{"formula": "PdPt2B", "sg": "Cmcm, orthorhombic", "xc": "r²SCAN", "free-carrier plasma energy without interband screening [eV]": 5.03, "lowest bare plasma energy over all polarisations [eV]": 4.55, "quasi-static Q_LSPR (−ε1/ε2) at 633 nm": 0.32, "solar absorptance αs (opaque) [%]": 36, "luminous transmittance T_lum for a 10 nm thin film [%]": 24, "average interband dielectric loss factor ε″ over the 800–2500 nm band": 44}
{"formula": "RhPb2", "sg": "I4/mcm, tetragonal", "xc": "r²SCAN", "reflectance at a wavelength of 450 nm [%]": 58, "reflectance at a wavelength of 550 nm [%]": 59, "reflectance at a wavelength of 633 nm [%]": 63, "reflectance at a wavelength of 650 nm [%]": 63}
{"formula": "Cu3SnSe3S", "sg": "Cm, monoclinic", "xc": "r²SCAN", "average atomic basin volume of copper from Bader analysis [Å^3]": 14.5, "average atomic basin volume of tin from Bader analysis [Å^3]": 20.9, "average atomic basin volume of selenium from Bader analysis [Å^3]": 27.8, "average atomic basin volume of sulfur from Bader analysis [Å^3]": 24.3}
{"formula": "ScPd8Te2", "sg": "Immm, orthorhombic", "xc": "r²SCAN", "average net Bader charge per Sc atom [e]": 1.68, "average net Bader charge per Pd atom [e]": -0.28, "average net Bader charge per Te atom [e]": 0.27}